compound  space group  method  remark  surface energy γ [J m-2]
InRhO<sub>2</sub>(OH)<sub>2</sub>(101) surface  Pm, No. 6  r2SCAN+rVV10  may be polar  1.5
Fe<sub>3</sub>InO<sub>6</sub>(011) surface  Pc, No. 7  r2SCAN meta-GGA  -  1.2
niobium nitride(11-21) surface  P-62m, No. 189  r2SCAN meta-GGA  -  2.7
Mn<sub>3</sub>IrSi(110) surface  P2<sub>1</sub>3, No. 198  r2SCAN meta-GGA  -  2.0